Simulation summary

According to r2SCAN+rVV10, InSn$_2$I$_5$ (space group I4/mcm, tetragonal) has a volume of 36.8 Å³ per atom. At the r2SCAN meta-GGA level, LiHfAl$_6$ (space group P4/mmm, tetragonal) shows an adsorption energy of F by r2SCAN of -1.942 eV. At the RPBE level, the (100) surface of LaCu3Ru4O12 (space group Im-3) (slab: large) shows an adsorption energy of H2O by RPBE of -0.68 eV, an adsorption energy of NH3 by RPBE of -0.98 eV and an adsorption energy of H2O less that of NH3 by RPBE of 0.298 eV. According to r2SCAN meta-GGA, a (101)-oriented surface of HfCoGe (space group Pnma, orthorhombic) has a surface energy of 1.91 J/m². According to r2SCAN meta-GGA, the (30-2) surface of Er2Zr3Sn4 (space group P21/c) has a work function of 3.81 eV. According to HSE06 hybrid DFT, Zn$_2$PtO$_4$ (space group Imma, orthorhombic) has a calculated least direct gap of 2.75 eV and a calculated band gap with spin-orbit coupling of 2.44 eV. At the a search for surface states (r2SCAN+rVV10) level, AgCd2GaSe4 (space group Cm) shows a calculated reach of empty surface states into the gap of 0.00 eV, a calculated reach of filled surface states into the gap of 0.00 eV and a calculated part of the gap that surface states fill of 0.00 eV. According to r2SCAN meta-GGA, V$_{20}$PdSi$_4$C$_7$ (space group Cmm2, orthorhombic) has a density of 6.19 g/cm³, an energy above competing phases of 119 meV/atom, a cohesive energy of 5.78 eV/atom and a states at Fermi level of 0.45 per eV per atom. According to GGA-PBEsol, the C$_\text{i}$ defect in Sc$_2$AsS (space group R-3m, rhombohedral) has a binding energy of one added C atom of -3.03 eV, a volume that one added C atom takes up of 11.9 Å³ and a change of the cell's net moment with one C atom added of 0.00 μB. At the r2SCAN meta-GGA level, Al$_6$C$_3$N$_2$ (space group C2/m, monoclinic) shows a density of 3.06 g/cm³ and a cohesive energy of 5.57 eV/atom. When Al6C3N2 (R-3m) is measured, the density is 3.04 g/cm³. At the r2SCAN meta-GGA level, the (11-20) surface of Sr3Cu8Sn4 (space group P63mc) shows a surface energy of 0.90 J/m². At the r2SCAN+rVV10 level, ZnIrB$_4$C$_{16}$N$_{16}$ (space group C2/m, monoclinic) shows a volume of 14.8 Å³ per atom. According to HSE06 hybrid DFT, Rb2CdSnTe4 (space group I-42m) has a calculated band gap of 1.51 eV. At the the study of a defect in HSE06 (with r2SCAN's lattice and size correction) level, the H$_\text{i}$ defect in ZrTi$_2$O$_6$ (space group P1, triclinic) shows a defect's deepest level by HSE06, from the nearer band edge of 0.75 eV, an interstitial hydrogen's donor level below the conduction-band bottom, by HSE06 of 0.75 eV and a formation energy of interstitial H⁺ at the valence-band top, from H2 gas, by HSE06 of -2.47 eV. At the r2SCAN meta-GGA level, Cu$_{17}$Sn$_2$ (space group R-3m, rhombohedral) shows a net magnetic moment of 0.00 μB per atom. At the r2SCAN meta-GGA level, HoNiGa$_2$ (space group Cmcm, orthorhombic) shows a volume of 16.8 Å³ per atom.